First-principles data

TaRhIrCu (space group F-43m), 193Ir Mössbauer spectrum
functional: r2SCAN meta-GGA
isomeric shift of iridium referred to Ir metal: 0.49 mm/s
Mössbauer quadrupole splitting of iridium: 0.00 mm/s